Computed values

rev-vdW-DF2 predicts that the reaction Ru(PF2)2(PF3)* → Ru(PF2)(PF3)* + PF2* on Ru(0001) (remark: this method missed its lab check; a ligand is bound by another atom than usual) has a barrier height from the adsorbed reactant to the transition state of 0.84 eV.

optB88-vdW//rev-vdW-DF2 predicts that the reaction SiIN(C(CH3)(NCH3))(CH3)* → Me-amd* + SiI* on Co/Si-terminated CoSi(100) (Me-amd: N,N'-dimethylacetamidinate) (remark: the same calculation in rev-vdW-DF2 missed its lab check; an adsorbate has partly split; close to its periodic image, so may depend on the cell's size) has a barrier height from the adsorbed reactant to the transition state of 0.07 eV.

optB88-vdW//rev-vdW-DF2 predicts that AlHBr2* dissociation to AlBr2* + H* on the (110) face of the γ phase of TiAl, Al-terminated (remark: the same calculation in rev-vdW-DF2 missed its lab check) has a barrier height from the adsorbed reactant to the transition state of 0.18 eV and a transition-state energy referenced to the vapour-phase reactant of -1.89 eV.

r2SCAN+rVV10//rev-vdW-DF2 predicts that the reaction Al(CH3CH(CH2)CH3)(Cp)* → Al(CH3CH(CH2)CH3)* + (Cp)* on Al/Rh-terminated RhAl(110) (remark: the same calculation in rev-vdW-DF2 missed its lab check) has a barrier height from the adsorbed reactant to the transition state of 0.33 eV.

optB88-vdW//rev-vdW-DF2 predicts that the elementary step TiHNF* → TiHF* + N* over the TiN(100) facet terminated by both nitrogen and titanium (remark: the same calculation in rev-vdW-DF2 missed its lab check) has a barrier height from the adsorbed reactant to the transition state of 3.03 eV.

r2SCAN+rVV10//rev-vdW-DF2 predicts that CHCHCHCHCH(a) → CHCHCH(a) + C2H2(a), NiSi(111), Ni/Si termination (remark: the same calculation in rev-vdW-DF2 missed its lab check) has a barrier height from the adsorbed reactant to the transition state of 0.92 eV.

r2SCAN+rVV10//rev-vdW-DF2 gives the decomposition of adsorbed C2H5 to adsorbed C2H4 and adsorbed H on silicon-terminated TiSi(210) (indexed with b < c < a) (remark: the same calculation in rev-vdW-DF2 missed its lab check) a barrier height from the adsorbed reactant to the transition state of 0.71 eV.

r2SCAN+rVV10//rev-vdW-DF2 gives *PFO → *PO + *F over Mo(110) (remark: the same calculation in rev-vdW-DF2 missed its lab check) a barrier height from the adsorbed reactant to the transition state of 0.73 eV.